r2SCAN meta-GGA gives interstitial Mo in Dy2O3 [Ia-3] a distance from the Mo atom to its nearest neighbour, O (charge 0) of 2.30 Å.
DD-RSH-CAM predicts that Mo_i in bixbyite In2O3 (remark: this charge state isn't settled) has a distance from the Mo atom to its nearest neighbour, O (charge +6) of 1.81 Å, a distance from the Mo atom to its nearest neighbour, O (charge +5) of 1.80 Å, a distance from the Mo atom to its nearest neighbour, O (charge +4) of 1.92 Å and a distance from the Mo atom to its nearest neighbour, O (charge +3) of 2.09 Å.
DD-RSH-CAM predicts that interstitial Mo in YAG (Y3Al5O12) [Ia-3d] has a distance from the Mo atom to its nearest neighbour, O (charge 0) of 2.17 Å.
HSE06 hybrid DFT predicts that Mo_i in MgAl2O4 spinel [Fd-3m] (remark: this charge state isn't settled) has a distance from the Mo atom to its nearest neighbour, O (charge -2) of 2.01 Å.